Calculated properties

Task: estimate the r2SCAN with semicore states result for an O atom (bonded to 2 In and 1 Ga at 1.87 to 2.15 Å) in a-InGaZnO₄ obtained at a quenching rate of 270 K ps⁻¹ (defect-free, quenched sample 7) (remark: such values missed their lab check; a learned potential made the glass).
Answer: ¹⁷O QCC (C_Q) 5.28 MHz